DFT results

According to DFT (PBEsol), a substitutional niobium impurity at the hafnium site in HfNiCuIn in P$\bar{3}$m1, trigonal (site fraction 1/8) has a density of states within about 0.4 eV of the Fermi energy of 0.529 states/eV per atom.

At the r2SCAN+D4+SOC level, B$_7$N$_5$P$_2$ in R3m, rhombohedral shows a density of states within about 0.4 eV of the Fermi energy of 0.051 states/eV per atom.

According to r2SCAN meta-GGA, a neutral silicon-site vacancy in Co$_3$NiSiGe in Pmn2$_1$, orthorhombic (24-atom simulation cell) has a density of states within about 0.4 eV of the Fermi energy of 0.650 states/eV per atom, a DOS spin polarization near E$_F$ of -41.97 %, a cell spin magnetic moment of 15.61 Bohr magnetons and a maximum atom-resolved spin moment of 1.687 Bohr magnetons.

According to HSE06 hybrid DFT, neutral nitrogen at an interstitial site in MgTa$_2$Pd$_9$ in P4/mmm, tetragonal (24-atom simulation cell) has a density of states within about 0.4 eV of the Fermi energy of 0.215 states/eV per atom.

At the BEEF-vdW level, Ca3TlN in Pm-3m shows a density of states within about 0.4 eV of the Fermi energy of 0.679 states/eV per atom.

According to vdW-DF-cx, a neutral calcium-site vacancy (7-fold site) in Ca$_4$Cu in P$\bar{1}$, triclinic (30-atom simulation cell) has a density of states within about 0.4 eV of the Fermi energy of 0.922 states/eV per atom.

According to r2SCAN+rVV10, a substitutional arsenic impurity at the aluminum site in L21 TaCo$_2$Al (site fraction 1/8) has a density of states within about 0.4 eV of the Fermi energy of 0.150 states/eV per atom, a DOS spin polarization near E$_F$ of 95.90 %, a cell spin magnetic moment of 18 Bohr magnetons and a maximum atom-resolved spin moment of 1.261 Bohr magnetons.

At the DFT-LDA level, NbMo3Se6Te2 in P3m1 shows a density of states within about 0.4 eV of the Fermi energy of 0.260 states/eV per atom.

At the DFT (PBEsol) level, a substitutional tin impurity at the iron site (12-fold site) in epsilon-Fe$_5$Al$_8$ (site fraction 1/10) shows a density of states within about 0.4 eV of the Fermi energy of 0.542 states/eV per atom, a DOS spin polarization near E$_F$ of -14.89 %, a cell spin magnetic moment of 8.993 Bohr magnetons and a maximum atom-resolved spin moment of 1.644 Bohr magnetons.

According to DFT-LDA, Co2RhNi2Al5 in Amm2 has a density of states within about 0.4 eV of the Fermi energy of 0.487 states/eV per atom.

According to DFT (PBEsol), Co substituting for Ni in HfNiSi2 in P4/nmm (1 in 8) has a density of states within about 0.4 eV of the Fermi energy of 0.586 states/eV per atom, a DOS spin polarization near E$_F$ of 0.45 %, a cell spin magnetic moment of 0.718 Bohr magnetons and a maximum atom-resolved spin moment of 0.309 Bohr magnetons.

According to r2SCAN+D3(BJ)-ATM, Al substituting for Zn in Ti4ZnN3 in P63/mmc (12.5% Al) has a density of states within about 0.4 eV of the Fermi energy of 0.427 states/eV per atom.

According to r2SCAN meta-GGA, Fe substituting for Cu in Ti5CuSb2 in C2/c (1 in 4) has a density of states within about 0.4 eV of the Fermi energy of 1.065 states/eV per atom.

At the r2SCAN-L level, a substitutional chlorine impurity at the boron site in YRh$_3$B$_2$ in P6/mmm, hexagonal (site fraction 1/12) shows a density of states within about 0.4 eV of the Fermi energy of 0.377 states/eV per atom.

According to r2SCAN meta-GGA, a neutral magnesium self-interstitial in Mg$_4$ZnIn$_5$ in P$\bar{1}$, triclinic (30-atom simulation cell) (remark: doubtful: a label or description may not fit the structure that was computed) has a density of states within about 0.4 eV of the Fermi energy of 0.352 states/eV per atom.

At the DFT (PBEsol) level, a substitutional phosphorus impurity at the nitrogen site in Ba$_2$RhAgN in P4/mmm, tetragonal (site fraction 1/6) shows a density of states within about 0.4 eV of the Fermi energy of 0.409 states/eV per atom.